HSE06 on r2SCAN geometries gives an O atom (neighbours Zn at 1.96 Å (which has 4 O), Zn at 2.01 Å (4 O), Zn at 2.09 Å (4 O), In at 2.15 Å (3 O); 3.47 Å from the defect) at an O vacancy holding one H (charge 0; as H on metal; the missing O was bonded to 1 In, 1 Ga and 1 Zn; nearest metals In at 1.8 Å, Zn at 2.0 Å, Ga at 2.3 Å, In at 3.7 Å and Zn at 4.1 Å) in amorphous InGaZnO$_{4}$ with a low mass density of 4.75 g cm⁻³ (remark: a learned potential made the glass; this form is never the stable one in HSE06) a spin-up minus spin-down s-electron count in the atomic PAW sphere of 0.011 electrons and a p spin population ρ$_{p}$ inside the atom's PAW sphere of 0.088 electrons.